We ran r²SCAN with semicore states on a Ga atom (bonded to 4 O at 1.85 to 1.96 Å) in amorphous oxide of In and Ga in the atomic ratio 1:5 (defect-free, quenched sample 2) (remark: such values missed their lab check; a learned potential made the glass) and found that its quadrupole interaction constant C_Q of the ⁷¹Ga nucleus is 30.1 MHz.

We ran rev-vdW-DF2 on SiClI3 adsorbed on Si-terminated NiSi2(111) and found that its d(Cl–Si) in the adsorbate is 2.06 angstrom and its d(Si–I) in the adsorbate is 2.46 angstrom.

When the reaction Nb(cyclo[CCHCHCHCH])(Cp)* → Nb(Cp)* + cyclo[CCHCHCHCH]* on Si-terminated NbSi2(10-12) is calculated with rev-vdW-DF2 (remark: the barrier may be far too high, as the path may not begin at the reactant's lowest pose), the Nb-C separation at the saddle point for the dissociating bond is 3.01 angstrom, the magnitude of the imaginary vibrational wavenumber at the saddle point, slab kept rigid is 154 cm⁻¹, the q_Bader(ads) at the TS is -0.11 e and the zero-point vibrational energy correction to the forward reaction barrier is -0.06 eV.

When an ordered monolayer of the phosphonic acid C8H19O3P (R-PO(OH)2 → RPO3* + H2, R = octyl) on W(110) (clean surface) (3.54 molecules per nm², 1 per cell) is calculated with BEEF-vdW on rev-vdW-DF2 geometries (remark: not checked against measurements), the energy change per molecule on reaction of the gas with the uncoated surface (negative if energy is released) is -3.51 eV and the work function Φ of the uncoated substrate is 5.06 eV.

When solid Ti(C4H9Se)2(C5H5)2 (C4H9Se has SMILES CC(C)(C)[Se-]) (molecular crystal, space group C2/c, 2 formula units per primitive cell, an ordered model of a disordered crystal) is calculated with r²SCAN+rVV10//rev-vdW-DF2 (remark: the same calculation in rev-vdW-DF2 missed its lab check on differences between like compounds; melting and decomposition are ignored), the log10 VP (Pa, 25 °C) is -7.0, the log10 VP (Pa, 200 °C) is 1.2, the log10 VP (Pa, 250 °C) is 2.5, the log10 VP (Pa, 300 °C) is 3.6 and the subl. temp. (VP = 1 mmHg) is 508 K.

When one added water molecule (whole or as two hydroxyls) in amorphous InGaZnO4 (cooled at 270 K/ps) (at a site beside a void where it rests at charge 0 as two hydroxyls, with O bonded to Zn at 2.12 Å, In at 2.20 Å, In at 2.26 Å, and O bonded to Zn at 1.92 Å, In at 2.10 Å) is calculated with DD-PBE0 (remark: a learned potential made the glass; not checked against measurements, and a related check on crystals missed; one site in one model; includes a lasting rearrangement of the glass), the ΔE(molecule → 2 OH) is -1.01 eV.

We ran r²SCAN ΔSCF on HSE06 geometries on a Si atom (bonded to 4 O at 1.60 to 1.63 Å; 6.2 Å into the amorphous SiO2 from the interface) in a stack of nitrided SiO2 on Si0.75Ge0.25(110) strained to Si (remark: atoms' shifts narrowly missed their lab check; one small model of the interface; the frozen core made Si's shifts 12% too large in test molecules; includes this model's interface dipole) and found that its EB − ⟨EB⟩ for Si 2p (average taken inside the Si0.75Ge0.25) is 4.04 eV.

We ran r²SCAN on r²SCAN+rVV10 geometries on 2H-MoS2 (P63/mmc) with P on 2.08% of the S sites (7.7×10²⁰ cm⁻³) (bulk layered crystal, periodic array of neutral dopants, at the undoped r2SCAN+rVV10 lattice, no spin-orbit coupling) (remark: not checked against measurements) and found that its energy shift of the top of the valence band on doping, with the cores of the host atoms lined up is 0.097 eV, its valence-band-edge spectral weight after doping is 94 %, its phosphorus character of the valence band edge is 3.7 %, its doping-induced conduction band edge shift (aligned at the host cores) is 0.023 eV, its CBM spectral weight is 97 % and its P contribution to the conduction band minimum is 0.1 %.

When gaseous SiF2(NMe2)⁻ (singlet, anion of: (dimethylamido)difluorosilicon) is calculated with ωB97X-D3(BJ), the Hirshfeld charge on Si is -0.03 e, the q_Hirshfeld per F atom is -0.31 e and the Hirshfeld charge on the NMe2 ligand is -0.36 e.

We ran r²SCAN+rVV10 on an isolated Ru adatom on F-passivated Si(111) with one F per top-layer Si atom (remark: this method missed its lab check on metal adatoms; it lies within the top layers, so is no ordinary adatom; may depend on the cell and k-mesh; an idealized termination) and found that its E_ads (vs. isolated atom, negative = bound) is -4.575 eV.

We ran r²SCAN-D4/SMD//B3LYP-D4 with no outer waters on the aqueous conversion of [Zr(CH3O3S)(OH)3(H2O)2] (distorted octahedral, singlet, ligand bound by 1 sulfuryl O) to [Zr(CH3O3S)(OH)3(H2O)3] (capped octahedral, singlet, ligand bound by 1 sulfuryl O) (balanced by liquid water; ligand, in any protonation state: methanesulfonate) (remark: not checked against measurements) and found that its standard Gibbs free energy change at 25 °C is 21.6 kJ mol⁻¹.

When the gas-phase reaction MnCp(vtms)(CO)2 → MnCp(vtms)(CO) + CO (vtms: vinyltrimethylsilane) is calculated with ωB97M-V//PBE0-D3(BJ) (remark: this method missed its lab check; the functionals disagree widely), the bond dissociation enthalpy, ΔH_298 is 119.2 kJ mol⁻¹, the reaction Gibbs energy, ΔrG, at T = 298 K and p = 1 bar is 68 kJ mol⁻¹, the reaction Gibbs energy, ΔrG, at T = 500 K and p = 1 bar is 32 kJ mol⁻¹ and the reaction Gibbs energy, ΔrG, at T = 700 K and p = 1 bar is -3 kJ mol⁻¹.

When the gas-phase reaction NiF → Ni + F is calculated with r²SCAN-D4//PBE0-D3(BJ) (remark: a ground state's spin is unsure; the program warned about an electronic state), the bond dissociation enthalpy, ΔH_298 is 425.9 kJ mol⁻¹.

We ran r²SCAN+rVV10 on a lone Ag ad-atom on Mo(110) (unreacted with the surface) (remark: this method missed its lab check) and found that its binding energy relative to the free atom (positive = bound) is 3.07 eV.

We ran LAK on lithium nickel nitride (Li5Ni3N3) (P-62m, No. 189) (r2SCAN structure) and found that its ballistic conductance per unit area across the (0001) plane is 1.28 ×10¹⁵ S/m², its ballistic conductance per unit area across the (10-10) plane is 0.111 ×10¹⁵ S/m², its ballistic conductance per unit area across the (11-20) plane is 0.115 ×10¹⁵ S/m² and its ballistic conductance per unit area across the (10-11) plane is 1.09 ×10¹⁵ S/m².

We ran HSE06-D3(BJ)//r²SCAN+rVV10 on the etch step (*NH)2(*O)Si(OH) + HF(g) → (*NH)2SiF(OH) + *OH (HF breaking the Si-O back bond, with a neighbouring group of the surface as the proton's relay) on amorphous Si2N2O with 1.7 × 10¹⁴ NH2/cm², 3.4 × 10¹⁴ OH/cm² and 3.4 × 10¹⁴ NH/cm² (at the Si that starts bonded to O at 1.62, O at 1.66, N at 1.70 and N at 1.73 Å, whose 1.66 Å bond breaks, 1.18 nm² cell) (remark: not checked against measurements; its edge-sharing tetrahedra may be unusually reactive; one patch of a glass that a learned potential made; one site of one small amorphous model; the surface is metastable, as it has a lower form) and found that its reaction energy from separated reactants to product is -0.41 eV.